Simulation summary

formula & symmetry & case & theory & remark & result \\
\hline
Fe6CoMn & Pmm2, #25 & - & r2SCAN & - & density of states within about 0.2 eV of the Fermi energy 1.154 states/eV per atom \\
HgRh2Na4Si & R3m, #160 & - & PBEsol & - & density of states within about 0.2 eV of the Fermi energy 0.413 states/eV per atom \\
Ca2FeMoBi4 & P-4m2 & at 6 GPa & MACE-MPA-0 (machine-learned potential) & - & cell volume per atom 24.1 Å³/atom \\
GaSb3SeTe5 & Imm2, #44 & uniaxially strained by +2% along [010], zero transverse strain & PBEsol & doubtful & density of states within about 0.2 eV of the Fermi energy 0.476 states/eV per atom \\
Ga3AlP4 & Amm2 & at 1.5 GPa & GLLB-SC & - & computed band gap 2.57 eV \\
In3GaSe3S & - & sheet, -2.4% biaxial strain in its plane & revPBE+D3(BJ) & - & computed smallest direct gap 1.995 eV \\
FeLiP & P4/nmm, #129 & +3% uniaxial strain parallel to [001] & PET-MAD-S 1.6 (machine-learned potential) & - & energy relative to the unstrained structure 3.335 meV/atom; uniaxial stress (tension positive) 2.508 GPa \\
KAgBrI & R3m & - & PBE+D3(BJ) & - & ΔHf -1.19 eV atom⁻¹ \\
Zn2HgCdS4 & Cm, #8 & - & PBE+D3(BJ) & - & computed smallest direct gap 0.842 eV \\
Hg2Cd3Se5 & I-4m2, #119 & - & CHGNet 0.3.0+D3(BJ) (machine-learned potential) & - & cell volume per atom 29.2 Å³/atom \\
GeO2 & I-4m2, #119 & +1% equibiaxial strain in (100) & LDA & - & energy relative to the unstrained structure 0.466 meV/atom; average in-plane normal stress (+ tensile, − compressive) 0.392 GPa \\
Au2NiAg & F-43m & - & r2SCAN & - & ΔHf 0.15 eV atom⁻¹ \\
LuOH & Fddd, #70 & at 9 GPa & HSE06 & - & computed band gap 3.22 eV \\
SnZrBa2O6 & P4/mmm, #123 & uniaxially strained by +1% along [100], zero transverse strain & PBEsol & - & effective mass of electrons 0.31 m0 \\
MoTi & Cmmm, #65 & - & MACE-MPA-0 (machine-learned potential) & - & G_VRH 53.52 GPa; isotropic Young's modulus in the Voigt–Reuss–Hill (VRH) scheme 146.1 GPa; polycrystalline Poisson's ratio ν (Hill average) 0.365; polycrystalline P-wave velocity 5.805 km/s; polycrystalline transverse sound velocity 2.677 km/s; ΘD (elastic) 356.4 K \\
ReMoTe4 & P-6m2, #187 & - & r2SCAN & - & density of states within about 0.2 eV of the Fermi energy 0.319 states/eV per atom; spin polarization around the Fermi energy 78.22 %; largest local spin magnetic moment μ_spin 1.002 Bohr magnetons \\